Q: What does r2SCAN give for Al1 Ba2 O1 Sr1 [P4/mmm]?
A: The bulk modulus B<sub>0</sub> is 37 GPa.

Q: What does PET-OMAD-S (machine-learned potential) give for As4 Be1 Ge2 Hg1 [Aem2]?
A: The bulk modulus B<sub>0</sub> is 64 GPa.

Task: estimate the r2SCAN result for Co2MnGa [P4/mmm] (started as P4/mmm (form 2)).
Answer: bulk modulus B<sub>0</sub> 179 GPa

Task: estimate the PBEsol result for Mn4Pd8MgZnBi2 [C2/m].
Answer: bulk modulus B<sub>0</sub> 128 GPa

Q: What does PET-OMat-S (machine-learned potential) give for Ni1 Ru4 [I4/mmm]?
A: The bulk modulus B<sub>0</sub> is 256 GPa.

Q: What does MACE-MPA-0 (machine-learned potential) give for Zr4Co4AlSn [C2/m]?
A: The bulk modulus B<sub>0</sub> is 140 GPa.

Task: estimate the MACE-MPA-0 (machine-learned potential) result for Ba2 Ge1 Mg4 O14 Si3 [Pm].
Answer: bulk modulus B<sub>0</sub> 78 GPa

Task: estimate the MACE-MPA-0 (machine-learned potential) result for Ge1 In2 O6 Zn1 [P-6m2].
Answer: bulk modulus B<sub>0</sub> 114 GPa

Task: estimate the PET-OMAD-S+D3(BJ) (machine-learned potential) result for Cs2 Sr1 Te2 [Ibam].
Answer: bulk modulus B<sub>0</sub> 14 GPa

Q: What does rVV10 give for Cd1 Ge1 Te1 [P3m1]?
A: The bulk modulus B<sub>0</sub> is 27 GPa.

Q: What does r2SCAN give for In2 La2 Mg1 Zn1 [Immm]?
A: The bulk modulus B<sub>0</sub> is 48 GPa.

Task: estimate the SevenNet-0 (machine-learned potential) result for Co3 Ni2 Pd2 [R3m].
Answer: bulk modulus B<sub>0</sub> 222 GPa